DFT results

PBEsol run on Sc2Zn in I4/mmm finished: elastic-constant Debye temperature T_D = 378.7 K
optB88-vdW run on Zr2TaVGe2 in Immm finished: cell volume per atom = 18.0 Å³ per atom
LDA run on hexagonal WO3 in P6/mmm, -1% biaxial strain in the (11-20) plane finished: total energy per atom referenced to zero strain = 5.055 meV atom⁻¹, avg. in-plane stress (+ = tension) = -5.610 GPa
PBEsol run on Sc3Ni in Cmcm, -4.5% biaxial strain in the (001) plane, other dimensions held finished: DOS within ~0.2 eV of E_F = 1.364 states/eV per atom, total energy per atom referenced to zero strain = 45.55 meV atom⁻¹, avg. in-plane stress (+ = tension) = -8.757 GPa